Within HSE06, Mn incorporated on the Si sublattice in Si$_2$N$_2$O (Cmc2$_1$, #36) (charge -1, spin 2, about C1 symmetry, nucleus: Si with 1 O at 1.62 Å and 3 N at 1.68 to 1.74 Å, 3.01 Å from the atom with the most spin) is found to have a net unpaired spin inside the atomic Voronoi polyhedron of 0.011 electrons, an integrated s spin density inside the atomic PAW sphere of 0.003 electrons, a N$_p$↑ − N$_p$↓ in the atom's PAW sphere of 0.006 electrons and an atomic d spin population ρ$_d$ (PAW sphere) of 0.002 electrons.